HSE06 run on ZnSnSbAs (space group Cc, #9) finished: calculated energy gap = 0.5 eV
HSE06 run on barium neodymium indium oxide Ba3NdInO6 (space group R-3c, #167) (remark: 4f levels left out) finished: calculated energy gap = 4.7 eV
HSE06 run on TlRaBiTeO6 (space group F-43m, #216) finished: calculated energy gap = 2.5 eV
r2SCAN run on titanium rhenium oxide Ti5Re2O14 (space group P21/c, #14) finished: calculated energy gap = 0.0 eV
HSE06 run on calcium aluminum selenide CaAl2Se4 (space group I-4, #82) finished: calculated energy gap = 4.0 eV
r2SCAN run on intermetallic Hf3Cu4Sn4 (space group P-43m, #215) finished: calculated energy gap = 0.0 eV
HSE06 run on Al2CS (space group C222) finished: calculated energy gap = 2.1 eV
r²SCAN+rVV10 run on ordered Sb2Se2.25S0.75 (space group P-1, #2) finished: calculated energy gap = 1.1 eV
DD-RSH-CAM with spin-orbit coupling run on luzonite-type In0.25Ga0.75P finished: calculated energy gap = 2.1 eV
r2SCAN run on Gd9BiO15 (space group P-1) finished: calculated energy gap = 3.8 eV
HSE06 run on Na3LiSi3B9 (space group R-3m, #166) finished: calculated energy gap = 1.9 eV
r²SCAN+rVV10 run on hafnium sulfide HfS3 (space group P21/m, #11) finished: calculated energy gap = 1.4 eV; vs experiment: optical gap 2.8 eV (ZrSe3 type, optical absorption)
HSE06 run on KLi3Mg4V4Si16O48 (space group P-1, #2) finished: calculated energy gap = 4.6 eV
r2SCAN run on Cd2TiGeO6 (space group P21/c, #14) finished: calculated energy gap = 2.5 eV
r2SCAN run on strontium ruthenium antimonide Sr4Ru7Sb8 (space group C2/m, #12) finished: calculated energy gap = 0.0 eV
r2SCAN run on nickel zirconium telluride NiZr3Te6 (space group P-31m, #162) finished: calculated energy gap = 0.0 eV